Relaxed structures from a DFT study of these cases:
- an O vacancy with added H near the interface of SiO2 on relaxed Si0.25Ge0.75(001)
- an O vacancy near the interface of SiO2 on relaxed Si0.25Ge0.75(001)

They can include metastable forms and reference structures, such as a clean host or a free molecule. Learned potentials proposed many of the starting structures, and made any amorphous part.

A periodic cell (Ge70H5O71Si66, charge -1), relaxed in r2SCAN:
212
Lattice="11.2212 0 0 0 11.2212 0 0.0683 0.5976 30.4881" pbc="T T T"
O 10.574 5.562 0.092
O 11.153 0.35 0.347
O 3.577 11.145 0.431
Ge 6.682 1.189 0.509
Ge 1.674 7.43 0.48
O 5.368 9.311 0.467
Si 4.798 4.82 0.72
Si 6.68 6.391 0.722
Si 0.981 1.513 0.844
Si 10.098 10.403 0.825
Si 9.635 4.501 0.894
Si 5.885 8.379 1.72
Si 2.773 0.385 1.823
Ge 5.678 2.947 1.939
Ge 2.909 5.822 1.869
Ge 8.354 0.203 2.034
Ge 0.106 8.662 1.953
Ge 11.044 3.052 2.128
Ge 8.312 5.764 2.321
Ge 4.181 1.611 3.332
Ge 1.46 4.421 3.337
Ge 4.303 7.27 3.284
Ge 7.054 9.831 3.318
Ge 1.59 10.034 3.313
Ge 9.867 7.286 3.415
Ge 9.71 1.605 3.532
Ge 7.021 4.203 3.593
Ge 0.043 0.143 4.748
Ge 5.596 0.095 4.69
Si 2.918 8.629 4.744
Si 2.831 3.015 4.754
Ge 0.034 5.801 4.777
Ge 5.572 5.753 4.792
Si 8.482 8.624 4.819
Si 8.437 2.95 4.998
Ge 1.441 1.605 6.131
Ge 1.476 7.234 6.127
Ge 7.067 7.179 6.136
Si 4.235 9.981 6.15
Ge 6.997 1.496 6.197
Si 4.176 4.371 6.173
Si 9.864 4.394 6.201
Si 9.858 9.988 6.17
Ge 2.851 0.165 7.538
Ge 5.635 8.598 7.53
Ge 0.031 2.994 7.565
Ge 5.586 2.968 7.557
Ge 2.821 5.779 7.565
Ge 8.463 5.78 7.573
Ge 0.028 8.604 7.562
Ge 8.465 11.35 7.584
Ge 4.203 1.579 9.012
Ge 9.843 1.587 8.988
Ge 1.436 4.366 9.005
Ge 7.048 4.354 8.973
Ge 4.226 7.206 8.972
Ge 9.834 7.203 9.008
Ge 7.052 9.947 8.994
Ge 1.459 9.984 8.994
Si 2.84 2.996 10.396
Si 8.467 2.991 10.362
Ge 11.216 5.745 10.407
Ge 5.611 5.767 10.376
Si 2.854 8.591 10.386
Si 8.43 8.587 10.397
Ge 0.033 11.387 10.405
Ge 5.636 11.368 10.395
Ge 7.077 1.615 11.745
Si 9.813 9.973 11.719
Ge 1.463 1.616 11.804
Si 9.811 4.337 11.775
Si 4.204 4.375 11.754
Ge 1.454 7.164 11.759
Ge 7.025 7.185 11.787
Si 4.235 9.957 11.762
Ge 5.651 3.051 13.124
Ge 11.164 8.543 13.082
Ge 8.495 11.407 13.124
Ge 11.236 3.018 13.215
Ge 2.838 5.73 13.204
Ge 8.411 5.71 13.158
Ge 5.577 8.574 13.211
Ge 2.903 11.384 13.159
Ge 1.387 9.944 14.421
Ge 7.127 9.964 14.513
Ge 4.331 1.631 14.569
Ge 9.85 1.591 14.626
Ge 9.798 7.114 14.56
Ge 1.438 4.36 14.721
Ge 6.978 4.418 14.675
Ge 4.182 7.132 14.681
Si 8.418 2.996 15.949
Si 8.412 8.511 15.931
Si 2.669 8.57 15.909
Si 2.863 2.869 16.036
Ge 0.08 11.328 15.955
Ge 5.773 11.374 15.956
Ge 11.219 5.837 16.108
Ge 5.683 5.919 16.214
Ge 3.826 10.322 17.002
Si 2.055 0.832 17.108
Si 6.325 8.193 17.101
Si 10.244 9.496 17.083
Si 0.805 7.849 17.241
Si 7.214 1.556 17.34
Si 4.272 4.294 17.349
Ge 9.831 4.258 17.446
H 10.837 3.229 17.994
O 8.419 0.922 18.305
Si 5.531 2.661 18.54
O 3.299 5.083 18.475
H 4.029 10.011 18.487
H 7.71 6.304 18.581
O 9.863 9.941 18.637
O 6.683 8.459 18.708
O 1.861 0.809 18.775
O 1.001 7.706 18.896
O 4.374 1.58 19.001
Si 8.8 5.55 19.212
Si 9.033 11.106 19.384
Si 2.925 1.582 19.717
Si 2.395 4.637 19.74
O 0.894 5.216 19.652
O 9.924 6.609 19.76
O 2.307 3.054 19.866
O 6.177 3.184 19.942
Si 0.305 6.696 19.951
Si 6.753 9.2 20.114
O 7.759 10.459 20.151
O 10.037 0.617 20.457
O 8.161 4.791 20.524
O 5.294 9.731 20.633
Si 6.708 4.26 20.998
O 3.008 5.164 21.134
O 5.622 5.46 21.067
O 3.136 0.982 21.192
O 7.259 8.092 21.199
O 4.016 7.541 21.32
O 0.652 7.142 21.469
Si 4.248 5.992 21.709
Si 4.459 9.009 21.823
Si 10.546 11.442 21.948
O 9.962 9.949 22.172
O 0.927 11.378 22.243
O 3.147 9.829 22.263
O 6.83 3.507 22.415
Si 2.542 11.332 22.399
Si 6.951 8.025 22.778
O 9.903 1.242 23.022
Si 0.508 6.902 23.052
O 5.529 8.784 23.054
O 4.225 5.806 23.321
O 6.9 6.485 23.251
O 11.027 5.489 23.4
Si 9.669 9.156 23.538
O 8.137 8.698 23.613
O 10.756 7.999 23.708
O 3.076 0.669 23.827
O 1.937 6.995 23.794
Si 6.567 3.047 23.931
O 5.174 2.254 24.096
O 7.702 1.974 24.349
Si 9.316 1.96 24.338
O 9.799 3.477 24.32
Si 3.211 6.294 24.485
Si 10.14 4.995 24.656
Si 7.193 5.909 24.736
O 6.608 4.397 24.85
O 9.817 10.129 24.777
Si 4.065 1.388 24.889
O 8.797 5.861 24.905
O 2.785 5.002 25.346
O 3.937 7.367 25.451
O 9.824 1.271 25.718
O 3.17 2.428 25.737
O 6.529 6.957 25.795
O 10.993 5.083 26.02
Si 10.286 10.975 26.019
O 4.753 11.576 25.952
O 0.676 10.883 26.165
Si 3.213 3.882 26.418
Si 5.176 7.582 26.472
O 5.221 9.153 26.884
O 4.66 4.199 27.061
Si 4.528 10.588 27.233
O 9.62 10.334 27.352
O 2.927 10.438 27.434
Si 10.74 5.076 27.607
Si 1.462 11.066 27.57
O 2.198 3.883 27.653
O 4.96 6.716 27.826
O 1.392 1.407 27.926
O 9.233 5.583 27.943
O 10.962 3.572 28.211
Si 5.228 5.162 28.224
O 6.798 4.78 28.327
O 0.578 6.125 28.259
Si 1.211 2.911 28.456
Si 10.309 9.776 28.704
O 0.652 10.239 28.703
O 5.08 11.183 28.656
O 10.335 8.177 28.876
Si 8.071 5.445 29.059
Si 0.178 7.097 29.499
H 7.428 2.33 29.744
O 4.52 4.933 29.659
O 7.539 6.848 29.725
O 9.496 10.425 29.933
O 1.595 2.918 30.016
O 8.662 4.488 30.247
Si 5.111 11.357 30.296
H 2.749 9.042 30.428

A periodic cell (Ge70H5O71Si66, charge +1), relaxed in HSE06:
212
Lattice="11.2212 0 0 0 11.2212 0 0.0683 0.5976 30.4881" pbc="T T T"
O 10.572 5.582 0.116
O 11.16 0.313 0.378
Ge 6.692 1.168 0.495
Ge 1.684 7.418 0.493
O 5.387 9.298 0.463
O 3.596 11.12 0.452
Si 4.81 4.829 0.728
Si 6.694 6.384 0.748
Si 0.986 1.49 0.812
Si 10.105 10.369 0.835
Si 9.64 4.503 0.894
Si 5.891 8.373 1.72
Si 2.778 0.377 1.817
Ge 5.685 2.928 1.919
Ge 2.917 5.811 1.882
Ge 8.355 0.181 2.03
Ge 0.116 8.637 1.967
Ge 11.06 3.038 2.108
Ge 8.323 5.748 2.342
Ge 4.19 1.6 3.327
Ge 1.47 4.397 3.336
Ge 4.309 7.261 3.288
Ge 7.064 9.811 3.324
Ge 1.598 10.023 3.314
Ge 9.879 7.268 3.427
Ge 9.72 1.59 3.515
Ge 7.022 4.175 3.585
Ge 0.047 0.125 4.738
Si 2.927 8.616 4.745
Ge 5.597 11.293 4.682
Si 2.84 2.993 4.755
Ge 5.578 5.729 4.782
Ge 0.041 5.772 4.778
Si 8.49 8.6 4.828
Si 8.446 2.927 4.989
Ge 1.449 1.576 6.128
Ge 7.075 7.144 6.135
Ge 1.487 7.21 6.119
Ge 7.006 1.468 6.184
Si 4.187 4.347 6.168
Si 9.87 4.365 6.198
Si 4.243 9.959 6.154
Si 9.87 9.968 6.166
Ge 5.595 2.938 7.545
Ge 5.644 8.566 7.525
Ge 2.854 11.356 7.542
Ge 0.036 2.961 7.558
Ge 8.469 5.742 7.577
Ge 2.83 5.752 7.554
Ge 0.04 8.577 7.553
Ge 8.473 11.325 7.573
Ge 4.213 1.553 9.006
Ge 9.852 1.552 8.984
Ge 1.447 4.334 8.989
Ge 7.059 4.301 8.978
Ge 4.233 7.171 8.966
Ge 9.846 7.176 8.999
Ge 1.465 9.947 9
Ge 7.067 9.917 8.98
Si 8.475 2.934 10.376
Si 2.841 2.965 10.387
Ge 5.616 5.722 10.364
Ge 11.226 5.707 10.39
Si 2.871 8.553 10.387
Si 8.448 8.565 10.386
Ge 0.029 11.35 10.408
Ge 5.643 11.327 10.379
Si 4.211 4.334 11.745
Ge 1.461 7.124 11.748
Ge 7.038 7.152 11.749
Si 9.816 9.935 11.737
Ge 7.099 1.526 11.762
Ge 1.467 1.58 11.794
Si 9.828 4.297 11.759
Si 4.247 9.927 11.752
Ge 5.626 2.954 13.09
Ge 8.443 5.708 13.115
Ge 11.196 8.52 13.074
Ge 2.909 11.345 13.143
Ge 11.235 2.976 13.206
Ge 2.823 5.662 13.2
Ge 5.618 8.548 13.182
Ge 8.493 11.316 13.2
Ge 1.403 9.922 14.422
Ge 9.867 7.057 14.535
Ge 4.341 1.547 14.578
Ge 9.85 1.568 14.641
Ge 7.039 4.321 14.556
Ge 4.123 7.2 14.611
Ge 7.088 9.878 14.619
Ge 1.433 4.298 14.726
Ge 5.393 5.571 15.89
Si 8.565 8.489 15.934
Si 2.666 8.576 15.945
Si 2.839 2.781 16.018
Si 8.41 2.977 15.973
Ge 0.099 11.319 15.951
Ge 5.761 11.337 16.026
Ge 11.256 5.809 16.123
H 6.336 6.506 17.101
Si 10.326 9.511 17.127
Ge 3.785 10.334 17.066
Si 2.04 0.802 17.154
Si 0.838 7.823 17.271
Si 7.201 1.544 17.369
Si 4.164 4.177 17.397
Ge 9.757 4.335 17.433
Si 7.498 7.414 17.752
H 10.654 3.327 18.169
O 8.419 0.935 18.314
O 3.229 5.074 18.439
H 4.005 9.954 18.528
Si 5.511 2.629 18.579
O 6.71 8.578 18.59
O 9.847 9.953 18.643
O 1.842 0.802 18.805
O 1.041 7.698 18.912
O 4.344 1.563 19.012
Si 8.723 5.795 19.071
Si 9.036 11.13 19.407
O 0.821 5.224 19.62
Si 2.897 1.598 19.743
Si 2.321 4.652 19.727
O 9.912 6.709 19.714
O 2.272 3.069 19.814
O 6.16 3.204 19.938
Si 0.29 6.719 19.965
Si 6.731 9.241 20.075
O 7.745 10.483 20.146
O 7.955 5.05 20.297
O 10.038 0.642 20.461
O 5.251 9.723 20.527
Si 6.639 4.356 20.946
O 5.488 5.476 21.022
O 2.911 5.201 21.109
O 7.21 8.076 21.097
O 3.131 1.063 21.225
O 3.935 7.575 21.263
O 0.616 7.147 21.476
Si 4.142 6.036 21.695
Si 4.421 9.032 21.753
Si 10.561 11.484 21.963
O 3.143 9.883 22.202
O 9.984 9.993 22.176
O 0.94 11.427 22.232
O 6.889 3.617 22.347
Si 2.546 11.377 22.416
Si 6.925 8.027 22.694
O 5.514 8.803 22.948
O 9.927 1.287 23.024
Si 0.469 6.926 23.069
O 6.879 6.499 23.18
O 4.15 5.865 23.295
O 10.995 5.511 23.393
O 8.109 8.725 23.489
Si 9.636 9.185 23.52
O 10.711 8.024 23.697
O 3.099 0.677 23.838
O 1.892 7.04 23.807
Si 6.573 3.095 23.851
O 5.204 2.253 23.981
O 7.719 2.047 24.272
Si 9.326 1.988 24.346
O 9.861 3.483 24.381
Si 3.169 6.345 24.497
Si 10.126 5.022 24.666
Si 7.158 5.933 24.679
O 6.548 4.433 24.779
O 9.704 10.12 24.788
Si 4.115 1.43 24.856
O 8.754 5.851 24.857
O 2.769 5.053 25.357
O 3.918 7.415 25.439
O 9.766 1.254 25.719
O 3.241 2.501 25.673
O 6.503 6.998 25.716
O 4.796 11.64 25.94
O 10.97 5.189 26.02
Si 10.227 10.959 26.017
O 0.619 10.851 26.113
Si 3.228 3.925 26.407
Si 5.175 7.627 26.438
O 5.225 9.199 26.831
O 4.659 4.266 27.062
Si 4.528 10.626 27.195
O 2.921 10.479 27.337
O 9.597 10.324 27.363
Si 1.441 11.064 27.494
O 2.207 3.865 27.629
Si 10.739 5.101 27.606
O 1.353 1.408 27.825
O 5 6.771 27.8
O 9.239 5.605 27.965
O 10.958 3.578 28.15
Si 5.24 5.221 28.22
O 6.8 4.81 28.336
O 0.594 6.106 28.29
Si 1.194 2.895 28.397
O 5.049 11.175 28.648
Si 10.326 9.77 28.694
O 0.663 10.246 28.656
O 10.368 8.174 28.868
Si 8.076 5.458 29.072
Si 0.186 7.092 29.51
H 7.454 2.322 29.744
O 4.528 5.01 29.655
O 7.546 6.851 29.758
O 9.524 10.397 29.94
O 1.567 2.861 29.96
O 8.668 4.493 30.253
Si 5.112 11.336 30.283
H 2.761 9.036 30.455

A periodic cell (Ge70H5O71Si66, net moment 1 μB), relaxed in HSE06:
212
Lattice="11.2212 0 0 0 11.2212 0 0.0683 0.5976 30.4881" pbc="T T T"
O 10.571 5.571 0.114
O 11.146 0.309 0.374
Ge 6.686 1.172 0.498
Ge 1.678 7.418 0.489
O 5.385 9.297 0.455
O 3.591 11.119 0.453
Si 4.807 4.825 0.73
Si 6.691 6.382 0.743
Si 0.978 1.48 0.815
Si 10.095 10.364 0.838
Si 9.64 4.498 0.901
Si 5.888 8.374 1.716
Si 2.772 0.376 1.821
Ge 5.682 2.933 1.929
Ge 2.914 5.816 1.88
Ge 8.35 0.186 2.031
Ge 0.113 8.639 1.969
Ge 11.062 3.038 2.111
Ge 8.32 5.752 2.339
Ge 4.181 1.608 3.331
Ge 1.467 4.406 3.338
Ge 4.306 7.269 3.286
Ge 7.055 9.819 3.323
Ge 1.593 10.028 3.318
Ge 9.873 7.275 3.429
Ge 9.716 1.597 3.517
Ge 7.019 4.186 3.592
Ge 0.045 0.137 4.743
Si 2.925 8.626 4.748
Ge 5.594 11.306 4.686
Si 2.838 3.008 4.759
Ge 5.577 5.746 4.787
Ge 0.04 5.785 4.781
Si 8.486 8.615 4.827
Si 8.445 2.939 4.993
Ge 1.444 1.595 6.131
Ge 1.482 7.226 6.124
Ge 7.072 7.167 6.14
Ge 7.002 1.486 6.19
Si 4.184 4.365 6.172
Si 9.868 4.381 6.201
Si 4.239 9.976 6.157
Si 9.864 9.983 6.168
Ge 2.853 0.159 7.543
Ge 5.642 8.593 7.534
Ge 0.037 2.985 7.565
Ge 5.595 2.961 7.552
Ge 2.83 5.774 7.562
Ge 8.469 5.766 7.577
Ge 0.035 8.598 7.558
Ge 8.471 11.344 7.579
Ge 4.209 1.579 9.013
Ge 9.848 1.579 8.988
Ge 7.055 4.337 8.98
Ge 1.448 4.358 9
Ge 4.232 7.199 8.972
Ge 9.842 7.198 9.005
Ge 7.061 9.947 8.994
Ge 1.461 9.976 8.999
Si 2.847 2.996 10.4
Si 8.476 2.975 10.373
Ge 11.231 5.741 10.399
Ge 5.614 5.754 10.375
Si 2.868 8.588 10.386
Si 8.44 8.585 10.391
Ge 0.032 11.382 10.41
Ge 5.644 11.369 10.396
Si 9.812 9.965 11.725
Ge 1.466 1.613 11.804
Ge 7.086 1.6 11.769
Si 9.83 4.33 11.764
Si 4.212 4.37 11.764
Ge 1.475 7.156 11.754
Ge 7.032 7.181 11.77
Si 4.244 9.959 11.757
Ge 5.652 3.043 13.139
Ge 8.434 5.72 13.129
Ge 11.196 8.55 13.06
Ge 11.244 3.02 13.217
Ge 2.844 5.718 13.221
Ge 5.587 8.568 13.198
Ge 2.917 11.385 13.153
Ge 8.489 11.372 13.161
Ge 1.405 9.945 14.409
Ge 9.848 7.105 14.516
Ge 4.337 1.617 14.584
Ge 9.835 1.603 14.617
Ge 7.013 4.431 14.645
Ge 7.078 9.944 14.562
Ge 1.44 4.36 14.737
Ge 4.167 7.178 14.677
Si 8.522 8.544 15.877
Si 2.659 8.586 15.932
Ge 0.089 11.356 15.911
Si 2.877 2.887 16.048
Si 8.407 3 15.971
Ge 5.753 11.375 16.002
Ge 11.215 5.846 16.126
Ge 5.648 5.868 16.152
Ge 3.759 10.375 17.024
Si 2.028 0.866 17.102
Si 10.307 9.535 17.061
Si 0.798 7.859 17.251
Si 7.209 1.553 17.365
Ge 9.891 4.203 17.431
Si 4.304 4.279 17.381
Si 7.244 7.275 17.392
H 10.985 3.126 17.674
O 8.41 0.918 18.315
O 3.417 5.112 18.527
O 6.635 8.337 18.513
H 3.976 10.013 18.491
Si 5.504 2.617 18.56
O 9.899 9.96 18.601
O 1.806 0.814 18.758
O 4.31 1.534 18.89
O 0.905 7.786 18.913
Si 9.013 11.068 19.367
O 0.987 5.296 19.552
Si 2.893 1.59 19.672
Si 2.441 4.651 19.732
Si 9.405 4.87 19.705
O 2.298 3.072 19.755
O 9.962 6.416 19.866
O 5.991 3.094 20.031
Si 0.331 6.718 19.978
Si 6.723 9.06 19.955
O 7.726 10.32 20.006
O 7.877 4.87 20.241
O 5.251 9.583 20.428
O 9.966 0.592 20.466
H 10.152 3.954 20.593
Si 6.586 4.251 20.963
O 5.511 5.438 21.091
O 7.215 7.977 21.058
O 3.142 1.055 21.158
O 2.947 5.096 21.189
O 3.898 7.508 21.294
O 0.695 7.146 21.489
Si 4.156 5.983 21.745
Si 4.429 8.978 21.695
Si 10.562 11.454 21.94
O 3.174 9.877 22.136
O 10.017 9.958 22.182
O 0.95 11.417 22.173
Si 2.563 11.366 22.347
O 6.889 3.545 22.376
Si 6.933 7.987 22.647
O 5.527 8.778 22.893
O 9.942 1.251 23.022
Si 0.493 6.911 23.072
O 6.881 6.478 23.196
O 4.169 5.844 23.35
O 11.011 5.493 23.387
O 8.113 8.697 23.443
Si 9.639 9.15 23.513
O 10.716 7.993 23.702
O 3.102 0.664 23.783
O 1.896 7.026 23.848
Si 6.587 3.055 23.883
O 5.221 2.213 24.017
O 7.742 2.017 24.313
Si 9.351 1.959 24.344
O 9.885 3.457 24.37
Si 3.176 6.331 24.53
Si 10.138 5 24.655
Si 7.164 5.91 24.685
Si 4.097 1.393 24.84
O 6.562 4.404 24.798
O 9.684 10.075 24.796
O 8.764 5.822 24.854
O 2.771 5.04 25.39
O 3.921 7.406 25.47
O 9.809 1.223 25.71
O 3.227 2.472 25.658
O 6.512 6.97 25.735
O 4.753 11.591 25.931
O 10.974 5.166 26.017
Si 10.232 10.918 26.011
O 0.623 10.786 26.119
Si 3.229 3.888 26.411
Si 5.187 7.602 26.457
O 5.235 9.174 26.863
O 4.661 4.22 27.075
Si 4.517 10.597 27.205
O 9.591 10.309 27.367
O 2.913 10.435 27.368
Si 1.433 11.026 27.503
O 2.208 3.825 27.632
Si 10.737 5.081 27.602
O 1.336 1.375 27.812
O 5.003 6.734 27.811
O 9.236 5.583 27.962
O 10.955 3.556 28.144
Si 5.24 5.183 28.228
O 6.802 4.779 28.345
O 0.588 6.089 28.289
Si 1.185 2.862 28.392
O 5.043 11.176 28.645
Si 10.312 9.753 28.701
O 0.65 10.226 28.672
O 10.355 8.156 28.865
Si 8.076 5.44 29.075
Si 0.182 7.08 29.508
H 7.442 2.321 29.741
O 4.527 4.98 29.662
O 7.543 6.837 29.75
O 9.511 10.382 29.945
O 1.56 2.833 29.953
O 8.67 4.482 30.258
Si 5.108 11.338 30.284
H 2.753 9.034 30.442

A periodic cell (Ge70H5O71Si66, charge -1), relaxed in HSE06:
212
Lattice="11.2212 0 0 0 11.2212 0 0.0683 0.5976 30.4881" pbc="T T T"
O 10.567 5.583 0.118
O 11.158 0.322 0.367
O 3.593 11.127 0.438
Ge 6.693 1.167 0.499
Ge 1.687 7.421 0.512
O 5.38 9.298 0.465
Si 4.811 4.835 0.72
Si 0.985 1.5 0.802
Si 6.692 6.391 0.753
Si 10.107 10.377 0.837
Si 9.634 4.505 0.897
Si 5.886 8.376 1.729
Si 2.775 0.383 1.81
Ge 5.681 2.932 1.918
Ge 2.921 5.809 1.891
Ge 8.355 0.181 2.038
Ge 0.112 8.644 1.978
Ge 11.058 3.04 2.108
Ge 8.319 5.749 2.346
Ge 4.185 1.6 3.328
Ge 1.467 4.397 3.345
Ge 4.311 7.261 3.299
Ge 7.06 9.812 3.333
Ge 1.598 10.031 3.318
Ge 9.876 7.269 3.438
Ge 9.722 1.591 3.522
Ge 7.018 4.176 3.591
Ge 5.594 11.296 4.694
Ge 0.046 0.126 4.753
Si 2.836 2.99 4.764
Ge 5.578 5.729 4.797
Ge 0.039 5.773 4.791
Si 2.923 8.618 4.752
Si 8.484 8.598 4.84
Si 8.442 2.926 4.995
Ge 1.447 1.577 6.145
Ge 1.485 7.212 6.134
Ge 7.005 1.469 6.199
Si 4.184 4.344 6.18
Si 9.865 4.363 6.209
Ge 7.073 7.141 6.155
Si 4.239 9.957 6.165
Si 9.867 9.965 6.179
Ge 5.636 8.563 7.545
Ge 5.593 2.937 7.564
Ge 0.03 2.961 7.575
Ge 8.469 5.737 7.598
Ge 2.829 5.751 7.571
Ge 0.034 8.575 7.573
Ge 8.469 11.32 7.59
Ge 2.851 11.352 7.56
Ge 4.214 1.546 9.027
Ge 9.848 1.548 9.004
Ge 1.444 4.333 9.007
Ge 7.055 4.301 9.002
Ge 4.228 7.168 8.992
Ge 9.846 7.168 9.024
Ge 1.461 9.944 9.022
Ge 7.062 9.91 9.001
Si 8.47 2.927 10.399
Si 2.84 2.962 10.401
Ge 5.615 5.722 10.394
Ge 11.235 5.707 10.42
Si 2.859 8.547 10.417
Si 8.437 8.551 10.407
Ge 0.024 11.345 10.431
Ge 5.643 11.319 10.407
Ge 7.093 1.52 11.792
Ge 1.469 1.576 11.812
Si 4.204 4.328 11.767
Si 9.826 4.296 11.777
Ge 1.464 7.117 11.8
Ge 7.033 7.149 11.793
Si 4.248 9.911 11.781
Si 9.806 9.924 11.755
Ge 5.638 2.97 13.113
Ge 8.435 5.684 13.149
Ge 11.162 8.501 13.11
Ge 11.237 2.972 13.22
Ge 2.862 5.682 13.248
Ge 5.594 8.53 13.236
Ge 2.908 11.339 13.164
Ge 8.475 11.289 13.226
Ge 1.399 9.903 14.432
Ge 9.852 1.545 14.637
Ge 4.345 1.553 14.588
Ge 6.977 4.362 14.599
Ge 9.784 7.09 14.59
Ge 1.441 4.306 14.73
Ge 4.215 7.105 14.723
Ge 7.109 9.828 14.668
Si 8.404 2.973 15.922
Si 2.677 8.543 15.934
Si 2.872 2.818 16.032
Ge 0.075 11.281 15.96
Ge 5.762 11.323 16.029
Ge 11.228 5.807 16.1
Si 8.411 8.369 16.099
Ge 5.735 5.808 16.178
Si 2.024 0.829 17.13
Si 10.236 9.483 17.129
Ge 3.757 10.337 17.052
Si 0.804 7.833 17.239
Si 4.242 4.276 17.328
Si 7.209 1.56 17.352
Ge 9.716 4.339 17.399
Si 6.992 7.246 17.889
H 10.626 3.334 18.131
O 8.415 0.966 18.332
O 3.233 5.09 18.4
Si 5.502 2.666 18.526
O 6.957 8.851 18.519
H 3.967 9.963 18.519
H 5.757 6.882 18.686
O 9.883 10.012 18.664
O 1.834 0.849 18.791
O 1.006 7.688 18.886
O 4.343 1.578 18.953
Si 8.601 5.813 18.976
Si 9.067 11.184 19.421
O 0.805 5.208 19.582
O 9.852 6.691 19.608
Si 2.915 1.632 19.705
Si 2.328 4.685 19.679
O 2.311 3.104 19.846
O 6.127 3.174 19.935
Si 0.219 6.691 19.89
Si 6.821 9.344 20.035
O 7.978 4.997 20.274
O 7.821 10.589 20.277
O 10.096 0.705 20.463
O 5.315 9.786 20.505
Si 6.654 4.33 20.905
O 5.502 5.444 21.044
O 7.239 8.127 21.049
O 2.897 5.282 21.06
O 3.168 1.081 21.189
O 3.998 7.608 21.225
O 0.531 7.113 21.421
Si 4.16 6.062 21.646
Si 4.479 9.07 21.699
Si 10.605 11.526 21.952
O 3.185 9.901 22.165
O 10.044 10.031 22.179
O 0.981 11.464 22.235
O 6.923 3.598 22.321
Si 2.591 11.395 22.373
Si 6.952 8.063 22.635
O 5.545 8.835 22.922
O 9.971 1.31 23.044
Si 0.442 6.907 23.008
O 6.908 6.535 23.141
O 4.15 5.895 23.258
O 10.977 5.495 23.38
O 8.128 8.757 23.452
Si 9.659 9.196 23.489
O 10.706 8.01 23.666
O 3.135 0.68 23.813
Si 6.594 3.106 23.818
O 1.868 7.022 23.753
O 5.23 2.259 23.977
O 7.74 2.068 24.278
Si 9.344 1.995 24.357
Si 3.158 6.355 24.445
O 9.886 3.485 24.458
Si 7.152 5.955 24.632
O 6.543 4.454 24.736
Si 10.123 5.04 24.668
Si 4.134 1.437 24.835
O 9.726 10.092 24.79
O 8.745 5.858 24.855
O 2.781 5.063 25.327
O 3.886 7.43 25.409
O 9.758 1.235 25.727
O 3.252 2.508 25.652
O 6.48 7.008 25.677
O 4.802 11.654 25.94
O 10.974 5.255 26.017
Si 10.232 10.944 26.01
O 0.625 10.849 26.113
Si 3.235 3.935 26.378
Si 5.153 7.634 26.396
O 5.212 9.203 26.808
O 4.661 4.27 27.051
Si 4.531 10.634 27.185
O 2.925 10.496 27.34
O 9.605 10.313 27.362
Si 1.443 11.075 27.491
O 2.21 3.873 27.601
Si 10.743 5.13 27.599
O 1.348 1.421 27.812
O 4.985 6.779 27.764
O 9.244 5.628 27.968
O 10.961 3.598 28.121
Si 5.239 5.237 28.2
O 6.802 4.834 28.32
O 0.604 6.114 28.303
Si 1.194 2.912 28.377
O 5.059 11.168 28.643
Si 10.335 9.775 28.697
O 0.669 10.259 28.658
O 10.381 8.181 28.878
Si 8.075 5.475 29.069
Si 0.195 7.097 29.526
O 4.533 5.032 29.639
H 7.454 2.314 29.743
O 7.543 6.865 29.758
O 1.556 2.874 29.943
O 9.527 10.405 29.937
O 8.664 4.502 30.245
Si 5.114 11.336 30.282
H 2.757 9.036 30.456
